Computed values

We ran vdW-DF3-opt1 on Pd_i⁰ in rhombohedral PdZrF6 [R-3, rhombohedral] (32-atom cell, from the pure elements) (remark: doubtful: it includes the strain energy of another functional's geometry) and found that its formation energy is 1.1 eV. When Cu substituting for Ta in L12 TaRh3 [Pm-3m] (1 in 8) is calculated with HSE06, the substitution energy is 3.5 eV. When a sheet of SrPb2O2Cl2 [C2/m] (3 layers) is calculated with r2SCAN+rVV10, the average nearest-neighbor distance is 2.455 angstrom, the geometric thickness (center to center of the outermost atoms) is 16.76 angstrom and the mean interlayer d-spacing is 6.415 angstrom. We ran AM05 on triclinic In4Al3AsSb6 [P1, triclinic] and found that its calculated E_LUMO − E_HOMO is 0.159 eV. We ran r2SCAN on trigonal RbCaVCl6 [P312, trigonal] and found that its unit-cell parameter a is 6.723 angstrom and its c-axis length is 7.132 angstrom. We ran HSE06 on triclinic W9Mo2Si16 [P1, triclinic] (far pair) and found that its calculated E_LUMO − E_HOMO is 0.000 eV. When the (10-11) rhombohedral Pt3Cu2 surface [R-3m, rhombohedral] (9.4 Å film) is calculated with N12, the E_vac − EF is 4.9 eV. When tetragonal Ba5Sr4Mg [P4/mmm, tetragonal] is calculated with HISS, the density of states N(E) averaged over approximately EF ± 0.2 eV is 1.002 states/eV per atom. When tetragonal Ta4FeCo [I422, tetragonal] is calculated with PBEsol, the frequency of the lowest Γ-point optical mode (negative values denote imaginary frequencies) is 92.50 1/cm. We ran PBEsol on the (001) monoclinic FrCdI3 surface [C2/m, monoclinic] (12.2 Å film) and found that its CBM depth below vacuum is 2.9 eV. When the (100) tetragonal BeZn3Se4 surface [I-42m, tetragonal] (13.8 Å film) is calculated with r2SCAN, the specific surface energy is 1.2 J m-2. When the (110) surface of Zr8N3O2 [C2/m] (16.5 Å film) is calculated with r2SCAN, the density of states N(E) averaged over approximately EF ± 0.2 eV is 0.551 states/eV per atom.